First-principles data

Task: estimate the detailed balance with unit sticking on optB88-vdW//rev-vdW-DF2 result for N2 adsorbed on Ru/Si-terminated CsCl-type RuSi(110) (remark: the same calculation in rev-vdW-DF2 missed its lab check on binding energies).
Answer: log10 of the desorption rate constant in s⁻¹ (200 °C) 10.4, log10 of the desorption rate constant in s⁻¹ (300 °C) 11.2 and log10 of the desorption rate constant in s⁻¹ (400 °C) 11.7